DFT results

A surface Al atom (bonded to 6 Ni and 2 Al, and to F of the adsorbate; 0.3 Å above the adsorbate-free surface's top heavy atom) beside adsorbed atomic F on bare NiAl(110) (coverage 1.08 per nm²) was studied in PBEsol ΔSCF on r2SCAN+rVV10 geometries (remark: its lab check passed, but had no case like this; its calibration, in a metal, may not carry over), where its Al 2p3/2 BE (vs. E_F, one-point calibration to experiment) equals 72.61 eV.
An Al atom (in AlClH2N; bonded to N and Cl, and to 2 O of the surface) of the adsorbed product of the step O-AlCl2* + NH3 → O-AlCl(NH2)* + HCl (earlier: AlCl3 monomer binds at O-H and loses Cl as HCl) on α-cristobalite SiO2(101) slab with single (Q3) silanols at a coverage of 4.9 nm⁻² (θ = 0.61 nm⁻²) was studied in HSE06 ΔSCF on r2SCAN+rVV10 geometries (remark: its lab check passed, but had no case like this; its calibration, in a metal, may not carry over; the product may have lower forms), where its Al 2p3/2 binding energy (referenced to the vacuum level of the adsorbate-free surface, calibrated to one measured line) equals 80.55 eV.
An Al atom (bonded to 3 C) of gaseous tris(tert-butyl)aluminium (Al(tBu)3) (isolated molecule) was studied in r2SCAN ΔSCF on r2SCAN+rVV10 geometries (remark: its lab check passed, but lacked some of these elements; its calibration, in a metal, may not carry over), where its E_B(Al 2p3/2) (E_vac = 0, calibrated to one experimental line) equals 78.66 eV.
A surface Al atom (bonded to 8 Al, and to Mo of the adsorbate; level with the adsorbate-free surface's top heavy atom; one of 2 alike) beside the adsorbed product of the step MoCl5 → MoCl4* + Cl* on bare Al(111) (coverage 0.91 per nm²) was studied in PBEsol ΔSCF on r2SCAN+rVV10 geometries (remark: its lab check passed, but had no case like this; the product may have lower forms), where its Al 2p3/2 BE (vs. E_F, one-point calibration to experiment) equals 72.58 eV and its Al 2p3/2 core-level shift with respect to the substrate line equals -0.07 eV.
A surface Al atom (bonded to 6 Ru and 3 Al, and to 2 C and W of the adsorbate; 0.1 Å below the adsorbate-free surface's top heavy atom) beside intact adsorbed W(CO)6 on clean RuAl(110) (θ = 1.00 nm⁻²) was studied in PBEsol ΔSCF on r2SCAN+rVV10 geometries (remark: its lab check passed, but had no case like this; its calibration, in a metal, may not carry over; at best metastable, as a reacted form is lower), where its Al 2p3/2 BE (vs. E_F, one-point calibration to experiment) equals 72.45 eV.
A surface Al atom (bonded to H and 3 O; 0.6 Å above the adsorbate-free surface's top heavy atom) beside reacted SiH3(NEt2) (split into C4H12NSi (on Al and O) and H (on Al)) on bare α-Al2O3(0001) (coverage 0.73 per nm²) was studied in HSE06 ΔSCF on r2SCAN+rVV10 geometries (remark: its lab check passed, but had no case like this; its calibration, in a metal, may not carry over; other products may be lower), where its Al 2p3/2 binding energy (referenced to the vacuum level of the adsorbate-free surface, calibrated to one measured line) equals 78.11 eV.
A surface Al atom (bonded to 4 N, and to Al of the adsorbate; 1.0 Å below the adsorbate-free surface's top heavy atom) beside reacted AlMe2Cl (split into CH3AlCl (on Al and N) and CH3 (on Al)) on clean AlN(10-10) (θ = 1.08 nm⁻²) was studied in HSE06 ΔSCF on r2SCAN+rVV10 geometries (remark: its lab check passed, but had no case like this; its calibration, in a metal, may not carry over; other products may be lower), where its Al 2p3/2 binding energy (referenced to the vacuum level of the adsorbate-free surface, calibrated to one measured line) equals 77.58 eV.
An Al atom (in C2H6Al; bonded to 2 C, and to F of the surface) of reacted AlMe3 (split into C2H6AlF (with F from the slab, with no bond to the surface) and CH3 (on Si)) on β-Si3N4(0001) with 6.0 F and 6.0 NH per nm² (coverage 0.67 per nm²) was studied in HSE06 ΔSCF on r2SCAN+rVV10 geometries (remark: its lab check passed, but had no case like this; its calibration, in a metal, may not carry over; other products may be lower), where its Al 2p3/2 binding energy (referenced to the vacuum level of the adsorbate-free surface, calibrated to one measured line) equals 79.78 eV.
Within r2SCAN ΔSCF on r2SCAN+rVV10 geometries, an Al atom (in C4H10Al; bonded to 2 C, and to 2 O of the surface) of reacted AlEt3 (split into C4H10Al (on O) and C2H5 (on Ga)) on a-InGaZnO4 functionalized with OH at 6.9 groups/nm² (θ = 0.86 nm⁻²) (remark: its lab check passed, but had no case like this; one small patch, and a learned potential made the glass; the surface is metastable, as it has a lower form; its calibration, in a metal, may not carry over; other products may be lower) is found to have an Al 2p3/2 binding energy (referenced to the vacuum level of the adsorbate-free surface, calibrated to one measured line) of 77.89 eV.
Within PBEsol ΔSCF on r2SCAN+rVV10 geometries, an Al atom (bonded to 2 C and Cl, and to O of the surface) of intact adsorbed AlMe2Cl on a-HfO2 functionalized with OH at 6.7 groups/nm² (θ = 0.84 nm⁻²) (remark: its lab check passed, but had no case like this; one small patch, and a learned potential made the glass; its calibration, in a metal, may not carry over) is found to have an Al 2p3/2 binding energy (referenced to the vacuum level of the adsorbate-free surface, calibrated to one measured line) of 77.34 eV.
An Al atom (bonded to 3 Cl, and to O of the surface) of intact adsorbed AlCl3 on clean MgO(100) (θ = 0.71 nm⁻²) was studied in r2SCAN ΔSCF on r2SCAN+rVV10 geometries (remark: its lab check passed, but had no case like this; its calibration, in a metal, may not carry over), where its Al 2p3/2 binding energy (referenced to the vacuum level of the adsorbate-free surface, calibrated to one measured line) equals 79.32 eV.
Within RPBE ΔSCF on r2SCAN+rVV10 geometries, an Al atom (bonded to O and 2 C, and to 2 Ir of the surface) of intact adsorbed AlMe2(OiPr) on adsorbate-free Ir (111) facet (θ = 0.98 nm⁻²) (remark: its lab check passed, but had no case like this; partly dissociated, with a bond stretched by over 18%; its calibration, in a metal, may not carry over) is found to have an Al 2p3/2 BE (vs. E_F, one-point calibration to experiment) of 72.92 eV.